crystal & space group & theory & remark & result \\
\hline
EuZnAsF & P4/nmm & r²SCAN & may be too low, without LO-TO splitting & phonon cutoff frequency 306 1/cm \\
Cu$_3$VTeS$_3$ & R3m & r²SCAN & - & ε$_{inf}$ 7.78; ionic dielectric constant 0.42; optical refractive index 2.79; Δn 0.056; reflectance in the transparent region below the gap 0.223; α$_{el}$ 27.6 Å³ per formula unit \\